| Crystal | Symmetry | Functional | First-neighbor magnetic coupling in the random-phase approximation (positive for AFM) [meV] |
|---|---|---|---|
| KPdF3 | R-3c | RPA | 42.05 |